Simulation summary

Formula; Space group; Theory; Remark; Energy of mixing from BiSe2 and BiS2 in the C2/m structure [meV/atom]
Bi4Se7S; Cm; rMS-RPBEl; doubtful: it includes the strain energy of another functional's geometry; 0.830